r²SCAN shifted to the HSE06 gap gives Sr3Ge2O7 in I4/mmm an E_onset (direct absorption, α = 1/μm) of 3.96 eV, a calculated blueshift of the absorption onset from the bandgap of 0.58 eV, an E_onset (direct absorption, α = 10/μm) of 6.38 eV, a direct optical absorption coefficient α at λ = 589 nm of 0.00 per μm and a photovoltaic efficiency limit of a 0.5 μm film from direct optical transitions of 0.0 %.